{"formula": "trigonal YAgSe2", "sg": "P-3m1", "xc": "PET-OMAD-S+D3(BJ) (machine-learned potential)", "formation energy [eV/atom]": -1.19}
{"formula": "orthorhombic MgB2C2", "sg": "Pnnm", "xc": "PET-OMat-S (machine-learned potential)", "formation energy [eV/atom]": -0.18}
{"formula": "Pb2Sb2O4IBr", "sg": "Pm", "xc": "AM05", "volume [Å³/atom]": 23.4}
{"formula": "rhombohedral Au2PdSn", "sg": "R3m", "case": "constrained to the Au2CuSn lattice", "xc": "r2SCAN+D3(BJ)-ATM", "density of states within about 0.2 eV of the Fermi level [states/eV per atom]": 0.367, "mean Fermi velocity [10⁵ m/s]": 8.977}
{"formula": "monoclinic Cu7AgS4", "sg": "Cm", "xc": "rVV10", "remark": "doubtful", "mean distance from Cu to its 6 nearest neighbours [Å]": 2.511}
{"formula": "pyrite-type SnO2", "sg": "Pa-3", "case": "+1% uniaxial strain along [111], other dimensions held", "xc": "DFT (PBEsol)", "energy relative to the unstrained cell [meV/atom]": 1.222, "uniaxial stress, positive in tension [GPa]": 3.483}
{"formula": "cubic Mo6SnPt", "sg": "Pm-3", "xc": "DFT (PBEsol)", "computed band gap [eV]": 0.00}
{"formula": "hexagonal Pd5In", "sg": "P-6m2", "xc": "DFT (PBEsol)", "elastic constant C33 [GPa]": 291.9, "elastic constant C44 [GPa]": 47.77, "Drude plasma energy (mean over directions) [eV]": 3.919, "Drude plasma energy (in the basal plane) [eV]": 4.244, "Drude plasma energy (along c) [eV]": 3.172, "resistivity times mean free path, ρλ (mean over directions) [10⁻¹⁶ Ω m²]": 10.23}
{"formula": "orthorhombic CsAgO2", "sg": "Pmmm", "xc": "DFT (LDA)", "remark": "without LO-TO splitting", "highest zone-center phonon [cm-1]": 571}
{"formula": "K2YO6I", "sg": "Fm-3m", "xc": "DD-r2SCANH+SOC", "computed band gap [eV]": 5.86}
{"formula": "orthorhombic TiVTaC3", "sg": "Imm2", "xc": "SevenNet-l3i5 (machine-learned potential)", "formation energy [eV/atom]": -0.67}
{"formula": "trigonal CaScNi2As2", "sg": "P-3m1", "xc": "PET-OMat-S (machine-learned potential)", "bulk modulus [GPa]": 72}